compound; space group; theory; highest polar LO phonon frequency [1/cm]
ordered Ge0.1875Si0.8125; P1; r2SCAN; 507